DFT results

formula  symmetry  theory  magnitude of CQ(In) [MHz]  highest In NQR frequency [MHz]
Sr2Pd4InGa3  P-4m2  DFT-r2SCAN  50.2  8.37